Simulation summary

r2SCAN+rVV10 run on C7H6Cl2N4 (space group #14) finished: number of electrons in occupied 2p states per C atom = 2.6, DOS-weighted average of E − E_VBM over occupied C 2p states = -5.02 eV, number of electrons in occupied 1s states per H atom = 0.7, DOS-weighted average of E − E_VBM over occupied H 1s states = -5.04 eV, number of electrons in occupied 2p states per N atom = 3.3, DOS-weighted average of E − E_VBM over occupied N 2p states = -4.27 eV
r2SCAN meta-GGA run on HfMn5Al7 (space group #44) finished: hafnium 5d density of states at the Fermi energy per eV per hafnium atom = 0.57, manganese 3d density of states at the Fermi energy per eV per manganese atom = 0.85, aluminum 3p density of states at the Fermi energy per eV per aluminum atom = 0.20
r2SCAN meta-GGA run on LaMgPt2Al (space group #119) finished: imaginary part of the interband dielectric function at 0.5 eV = 93, imaginary part of the interband dielectric function at 0.75 eV = 66, imaginary part of the interband dielectric function at 1 eV = 39, imaginary part of the interband dielectric function at 1.25 eV = 28, imaginary part of the interband dielectric function at 1.5 eV = 14, imaginary part of the interband dielectric function at 2 eV = 11
r2SCAN+rVV10 run on Cs2Pt3USe6 (space group #69) finished: saturation magnetic polarisation Js = 0.068 T
r2SCAN meta-GGA run on TbNi2Sb2 (space group #129) finished: N(EF) = 0.39 per eV per atom
r2SCAN+rVV10 run on C10H10N6O (space group C2/c) finished: conduction-band effective mass at 5° from the normal to the (001) plane = 2.2 m₀, electron effective mass me* at 5° from a = 9.7 m₀, electron m* (∥ b) = 22 m₀
r2SCAN+U run on Bi3NiMn2O9 (space group #15) finished: number of electrons in occupied 3d states per Mn atom = 4.9, normalized first moment of the occupied Mn 3d projected density of states about EF = -4.67 eV, number of electrons in occupied 2p states per O atom = 5.0, normalized first moment of the occupied O 2p projected density of states about EF = -3.98 eV
r2SCAN meta-GGA run on V6CrMn2 (space group #12) finished: plasma energy ħω_p = 3.90 eV, rms electron group velocity at EF = 2.84 ×10⁵ m/s, interconnect figure of merit ρλ = 10.1 ×10⁻¹⁶ Ω m², minimum plasma energy ħω_p = 2.73 eV, largest intraband plasma frequency = 5.20 eV, product of bulk resistivity and mean free path (ρ0λ) along the optimal axis = 5.73 ×10⁻¹⁶ Ω m²